Computed values

Within LAK, Bi2PdO4 (#108) (geometry optimized at the r²SCAN level) (remark: it has a gap, or nearly one, in some functional, so may be no metal) is found to have a ballistic conductance per area (across the (001) plane) of 0.0937 ×10¹⁵ S/m², a ballistic conductance per area (across the (100) plane) of 0.0752 ×10¹⁵ S/m², a ballistic conductance per area (across the (110) plane) of 0.0753 ×10¹⁵ S/m², a ballistic conductance per area (across the (101) plane) of 0.0914 ×10¹⁵ S/m² and a ballistic conductance per area (across the (111) plane) of 0.0901 ×10¹⁵ S/m². Within RPBE, a Ga_Ru center in RuAl (#221) (remark: not checked against measurements) is found to have a formation energy relative to that of Ga's most stable site (extreme Ru-rich limit, where a native defect costs no energy) of 1.68 eV, a formation energy relative to that of Ga's most stable site (extreme Al-rich limit, where a native defect costs no energy) of 0.00 eV and a formation energy relative to that of Ga's most stable site (chemical potentials midway between their two extremes) of 0.64 eV. the gas-phase ion-pair formation e⁻ + Ru(O2CH) → Ru⁺ + O2CH⁻ + e⁻ was studied in ωB97M-V//ωB97X-D3(BJ) (remark: not checked against measurements; an atom's spin-orbit lowering may be too small), where its thermochemical threshold energy at 0 K equals 7.41 eV. Within ωB97X-D3(BJ), the exit-channel complex of the gas-phase RhF6 + AlCl3 → RhClF5 + AlCl2F ligand exchange (quartet state) is found to have a Al-F distance (bond that the reaction forms) of 1.64 Å and a Al-F Mayer bond order (bond that the reaction forms) of 1.17. Within ωB97X-D3(BJ), gaseous Ge(OH) (name: hydroxogermanium) is found to have a harmonic wavenumber (mode 1 of 3 in ascending order) of 702 cm-1, a harmonic wavenumber (mode 2 of 3 in ascending order) of 793 cm-1 and a harmonic wavenumber (mode 3 of 3 in ascending order) of 3869 cm-1. gaseous S(NMe2)2 was studied in PBE0-D3(BJ), where its dipole moment equals 2.26 D, its HOMO energy equals -6.25 eV, its calculated HOMO-LUMO gap equals 5.97 eV, its zero-point energy equals 436.0 kJ/mol, its standard entropy at 298 K equals 389 J/(mol K) and its harmonic wavenumber of the strongest infrared band equals 3058 cm-1. Within r2SCAN+rVV10, wurtzite AlN with B on 16.7% of the cation sites ((0001) film at -2% biaxial strain, one quasi-random Al40B8N48 cell, single domain) (remark: linear only in small strains) is found to have a clamped-ion elastic constant C33 of 553 GPa. Within hybrid DFT (HSE06), the (Si_C + B_C) complex in cubic diamond (C) (most stable geometry for each charge state) (remark: the pair may not be bound) is found to have a lowest principal value of the elastic dipole (positive if it expands the crystal) (charge -1, Fermi level at the valence band top) of 31.0 eV, a middle principal value of the elastic dipole (positive if it expands the crystal) (charge -1, Fermi level at the valence band top) of 31.0 eV and a highest principal value of the elastic dipole (positive if it expands the crystal) (charge -1, Fermi level at the valence band top) of 31.6 eV. dissociative electron capture by Ga(SH) to form Ga + SH⁻ in the gas phase was studied in B2GP-PLYP-D3(BJ)//ωB97X-D3(BJ) (remark: not checked against measurements), where its thermochemical threshold energy at 0 K equals 1.38 eV. Within PBE0-D3(BJ), the gas-phase reaction La(OtBu)3 + H2O → La(OH)(OtBu)2 + tBuOH (remark: not checked against measurements) is found to have a reaction enthalpy at 298 K of 12.1 kJ/mol and a reaction entropy at 298 K and 1 bar of 43 J/(mol K). Ge on Si's site next to interstitial Cr in diamond cubic Si (Fd-3m) (charge +1, spin 5/2, about C2v symmetry, nucleus: Cr with 9 Si at 2.47 to 2.76 Å and 1 Ge at 2.78 Å, part of the defect and with the most spin) was studied in hybrid DFT (HSE06), where its net spin on the atom (in its Voronoi cell) equals 3.982 electrons, its net s spin on the atom (in its PAW sphere) equals 0.033 electrons, its net p spin on the atom (in its PAW sphere) equals 0.038 electrons and its net d spin on the atom (in its PAW sphere) equals 3.732 electrons. The reaction O-[C4H12NSi]* + WF6 → O-WF5* + [C4H12NSi]F at a full inhibitor layer of bis(dimethylamino)dimethylsilane (bound by SiMe2(NMe2)2 + H* → SiC4H12N* + C2H7N; 1.8 per nm²), less one molecule per cell, on a-Al2O3 (7.2 OH/nm²) (supercell area 1.11 nm², p_gas = 10 Pa) was studied in transition-state theory on optB88-vdW//r2SCAN+rVV10 (remark: not checked against measurements; an unconfirmed saddle; one patch of a glass that a learned potential made; other bonds change too; the slab has a lower form; with estimated vibrations), where its log10 of the rate constant of the reaction from the adsorbed state in s⁻¹ (400 °C) equals 7.6. Within DFT (PBEsol), scandium-doped Hf0.5Zr0.5O2, monoclinic P21/c polymorph, 12.5% cation-site substitution, 3.12% of O sites vacant as compensation (zero stress, one Hf14Zr14Sc4O62 special quasirandom structure (SQS)) (remark: not checked against measurements) is found to have a calculated band gap (counting any defect levels) of 3.47 eV. Within ωB97M-V/C-PCM//B3LYP-D4, the Si-O hydrolysis step in acidic wet etching of SiO2 (modeled by the Si(OH)F2-OSiH3 cluster) with aqueous H3O⁺ (microsolvated by 3 extra waters, 1 mol/L etchant, associative route) (remark: this method missed its lab check; probably too high, as the hydronium must stay beside the bond) is found to have a Gibbs energy of the reactant complex relative to the separated reactants (25 °C) of 41.7 kJ/mol, a Gibbs energy of the first transition state relative to the separated reactants (Si-O forms, 25 °C) of 66.4 kJ/mol, a Gibbs energy of the first intermediate relative to the separated reactants (adduct, 25 °C) of 60.6 kJ/mol, a Gibbs energy of the second transition state relative to the separated reactants (H transfer, 25 °C) of 83.0 kJ/mol, a Gibbs energy of the second intermediate relative to the separated reactants (adduct, 25 °C) of 76.5 kJ/mol and a Gibbs energy of the third intermediate relative to the separated reactants (adduct, 25 °C) of 77.6 kJ/mol. Within rev-vdW-DF2, the reaction Ru(C2H5)Cp(CO)2* + O* → Ru(cyclo[CCHCHCHCH])(C2H5)(CO)2* + OH* on Ru(0001) (remark: this method missed its lab check) is found to have an activation barrier from the separately adsorbed reactants of 1.16 eV. An O atom (neighbours Zn at 1.84 Å (which has 4 O), Zn at 1.87 Å (4 O), In at 2.11 Å (5 O)) in low-density amorphous structure of InGaZnO4 at 5.53 grams per cubic centimetre (defect-free quenched configuration #3, spectral broadening 1 eV, measured ZnO peak used as the energy calibration standard) was studied in LAK with a full core hole on r2SCAN geometries (remark: such values missed their lab check; a learned potential made the glass), where its peak energy of the O K-edge absorption (5th of 5 peaks) equals 546.6 eV. Within r2SCAN ΔSCF on r2SCAN+rVV10 geometries, a surface Mo atom (bonded to 2 O and 10 Mo, and to S of the adsorbate; 1.1 Å below the adsorbate-free surface's top heavy atom) beside reacted HexSH (split into C6H13S (on Mo) and H (on Mo)) on Mo(110)-(2×1) with 0.5 ML of O in threefold hollow sites (surface coverage 0.89 nm⁻²) (remark: its lab check passed, but had no case like this; other products may be lower) is found to have a core-level Mo 3d5/2 binding energy (from the Fermi level, calibrated to one measured line) of 228.33 eV, a core-level Mo 3d5/2 binding-energy shift (relative to the substrate's own line) of 0.44 eV, an initial-state part of the Mo 3d5/2 shift (relative to the substrate's own line) of 0.53 eV and a final-state (screening) part of the Mo 3d5/2 shift (relative to the substrate's own line) of -0.09 eV. Within ωB97X-D3(BJ), gaseous RhCl2(OH)⁻ (doublet, anion of: dichloro(hydroxo)rhodium) is found to have a highest Hirshfeld spin population on one Cl atom of 0.06 and a Hirshfeld spin population on the hydroxo ligand of 0.12. Within r2SCAN-D4//PBE0-D3(BJ), the gas-phase reaction TaO(OiPr)3 → Ta(O)H(OiPr)2 + Me2CO (remark: not checked against measurements) is found to have a reaction enthalpy at 298 K of 204.0 kJ/mol. One HF molecule in hydrogenated a-SiCN containing 21 atom % H (Si46N32C26H28 supercell) was studied in transition-state theory on r2SCAN+rVV10 (remark: not checked against measurements; the glass is a bond-switching model; may hold only below about 10^-1 Pa; for the intact gas, which may also react with the glass; may be too low, as a cell with no path isn't counted; uncertain by an order of magnitude or more; a real film may be far more permeable; in some cells the gas reacts beyond the saddle, or one of the path's saddles is unconfirmed, so the barrier may be too low), where its log10 of the permeability in mol/(m s Pa) (dilute gas, 25 °C, median over 3 cells) equals -21.0. A Be_Hf center in monoclinic HfO2 (#14) (total magnetization (μB): 1 for q = -1, 0 for q = -2) was studied in hybrid DFT (HSE06) (remark: it has rearranged away from the named sites; one charge is never the lowest (negative U); such energies were too low in their lab check), where its vertical emission energy if radiative (electron capture at charge -1) equals 3.25 eV. polar orthorhombic (Pca21) Hf0.5Zr0.5O2 with Ga on 12.5% of the cation sites and Nb on 12.5% of the cation sites (stress-free, one quasi-random Hf12Zr12Ga4Nb4O64 cell, single domain, axis 1 the long one and 3 along the polarization as counted from fluorite) was studied in DFT (PBEsol) (remark: not checked against measurements; functionals disagree widely), where its piezoelectric constant e33 equals -1.92 C/m². Within PBEsol + Landauer transport, fcc-Rh(111)/Si/fcc-Rh(111) with an interfacial Si areal density of 12.4 nm⁻² (layers from bottom to top, close-packed rows in parallel, the two leads related by a twin) (remark: the same calculation in r2SCAN missed its lab check on sharp joins of pure metals; an idealized interface; a lower structure may exist) is found to have a specific resistance of 0.702 fΩ m², a mean electron reflection probability of 60.3 % and a Landauer conductance per area of 0.8593 ×10¹⁵ S/m². The reaction Ru(cymene)(chd) → Ru(cymene)* + chd (Ru(cymene)(chd) = (1,3-cyclohexadiene)(p-cymene)ruthenium) on SiOCH model surface of methylated a-SiO2 (2.8 Si-CH3/nm², 1.4 OH/nm²) (supercell area 1.45 nm², p_gas = 10 Pa) was studied in transition-state theory on rev-vdW-DF2//r2SCAN+rVV10 (remark: this method missed its lab check on sticking probabilities; a higher saddle may lie on the way; a lower path may exist; an upper limit; one patch of a glass that a learned potential made; the slab may have a lower form; with estimated vibrations), where its log10 of the net rate per site in s⁻¹, ignoring competing reactions (150 °C) equals -37.6, its log10 of the net rate per site in s⁻¹, ignoring competing reactions (250 °C) equals -31.0, its log10 of the net rate per site in s⁻¹, ignoring competing reactions (350 °C) equals -26.5 and its log10 of the net rate per site in s⁻¹, ignoring competing reactions (450 °C) equals -23.3.